In dangling bond (backed by two P and one O) with Ge in place of the In near the interface of Al2O3 on In-terminated InP(001), 0.4 Å from interface 1 into the InP, whose upper (001) face is cation-terminated and abuts Al₂O₃ by HISS (remark: one site in one model; includes a wider rearrangement of the stack; a hybrid's energy for a metal is a doubtful reference; not checked against measurements) -> passivation reaction energy (negative if exothermic) exchanging atoms with Ge and tetragonal In (Fermi level at mid-gap of InP) 1.01 eV